DFT results

| compound | symmetry | functional | result |
|---|---|---|---|
| Ti2Zn3Si | Fmmm | PBEsol | volume per atom 14.6 Å³ per atom |
| MoSi3 | P2_1/m | r2SCAN | magnetization M 0.00 μB/atom |